First-principles data

Within hybrid DFT (HSE06), a Si dangling bond (backed by two Si and one Ge) with N in place of the Si near the interface of SiO2 on Si0.5Ge0.5(001) strained to Si (distance from interface 2 into the Si0.5Ge0.5: 0.8 Å) (remark: one site in one model; this method missed its lab check) is found to have an isotropic Si-29 hyperfine coupling of the atom with the most spin (charge state -1) of -276.1 MHz. Within hybrid DFT (HSE06), interstitial H near the interface of HfSiO4 on Si(001) (7.9 Å into the Si from interface 2, the lower (001) face of Si against HfSiO4, bonded to 2 Si at charge +1, bonded to 1 Si at charge -1) (remark: one site in one model; this method missed its lab check) is found to have an isotropic Si-29 hyperfine coupling of the atom with the most spin (charge state 0) of -135.7 MHz. a near-interface Si vacancy in Si4O5N2/Si(001) (3.4 Å into the Si from interface 1, at a site bonded to 4 Si) was studied in hybrid DFT (HSE06) (remark: one site in one model; this method missed its lab check), where its isotropic Si-29 hyperfine coupling of the atom with the most spin (charge state -1) equals -325.0 MHz. Within hybrid DFT (HSE06), interstitial Si near the interface of SiO2 on Si3N4 (2.4 Å into the amorphous Si3N4 from interface 1, bonded to 2 N + 1 O + 1 Si at charge +2, bonded to 2 N + 1 Si at charge -2) (remark: one site in one model; this method missed its lab check) is found to have an isotropic Si-29 hyperfine coupling of the atom with the most spin (charge state +1) of -1009.5 MHz.